{"compound": "ZnPb", "space_group": "Pm-3m", "system": "point defect O_i[0], 32-site supercell", "method": "DFT-r2SCAN", "mean density of states in a window of roughly ±0.4 eV centred on EF [states/eV per atom]": 0.427}
{"compound": "TiSnSe4", "space_group": "P21/m", "method": "r2SCAN+rVV10", "remark": "doubtful: the average over energy may be far from the value at the Fermi level itself, and can even change the other way", "mean density of states in a window of roughly ±0.4 eV centred on EF [states/eV per atom]": 0.188}
{"compound": "Pt2Pd2Te7S", "space_group": "Cm", "system": "small pair separation", "method": "DFT-PBEsol", "mean density of states in a window of roughly ±0.4 eV centred on EF [states/eV per atom]": 0.438, "E(pair) − E(isolated defects) [eV]": -0.091}
{"compound": "Si4C3Ge", "space_group": "Amm2", "method": "DFT-r2SCAN", "mean density of states in a window of roughly ±0.4 eV centred on EF [states/eV per atom]": 0.098}
{"compound": "Ru2RhPt", "space_group": "Pmm2", "system": "point defect Au_Ru (next to 2 Pt, 4 Rh and 6 Ru), x_Au = 12.5%", "method": "DFT-PBE", "mean density of states in a window of roughly ±0.4 eV centred on EF [states/eV per atom]": 1.258}
{"compound": "platinum", "space_group": "R-3m", "system": "point defect V_Pt[0], biaxially strained by +2.4% in the (111) plane, cell of 27 atoms", "method": "DFT (LDA)", "mean density of states in a window of roughly ±0.4 eV centred on EF [states/eV per atom]": 1.429}
{"compound": "rhombohedral B13C2", "system": "point defect C_B[0] (next to 5 B and 1 C), 30-site supercell", "method": "DFT (LDA)", "remark": "doubtful: the average over energy may be far from the value at the Fermi level itself, and can even change the other way", "mean density of states in a window of roughly ±0.4 eV centred on EF [states/eV per atom]": 0.141}
{"compound": "NbWMo2S8", "space_group": "P3m1", "system": "point defect V_S[0] (site 4 of 8), 36-site supercell", "method": "rev-vdW-DF2", "mean density of states in a window of roughly ±0.4 eV centred on EF [states/eV per atom]": 0.210}
{"compound": "Ru4IrCu3Al6", "space_group": "Amm2", "system": "Sn substituting for Al (site 2 of 6), 16.7% Sn", "method": "DFT-PBEsol", "mean density of states in a window of roughly ±0.4 eV centred on EF [states/eV per atom]": 0.534}
{"compound": "CoPtSi2", "space_group": "Pmc2_1", "system": "point defect Mn_Co, 1 out of 8", "method": "DFT-r2SCAN", "mean density of states in a window of roughly ±0.4 eV centred on EF [states/eV per atom]": 0.252, "DOS spin polarization near EF [%]": -12.57, "net μ_spin per cell [Bohr magnetons]": 1.302, "maximum atom-resolved spin moment [Bohr magnetons]": 1.590}
{"compound": "rock-salt ZrN", "space_group": "Fm-3m", "system": "Nb substituting for Zr, 1 in 16", "method": "DFT-PBEsol", "remark": "doubtful", "mean density of states in a window of roughly ±0.4 eV centred on EF [states/eV per atom]": 0.311}
{"compound": "NbSi", "space_group": "Fm-3m", "method": "DFT-PBEsol", "mean density of states in a window of roughly ±0.4 eV centred on EF [states/eV per atom]": 0.675}